At the rVV10 level, Ge3 S5 Te1 (P31m) shows a cell volume per atom of 22.0 Å^3/atom.
When HfSi2 (Cmcm) at ambient pressure is measured, the band gap is 0 eV (metallic, no gap). According to AM05, C49 hafnium disilicide (under an applied pressure of 8 GPa) has a calculated band gap Eg of 0.00 eV.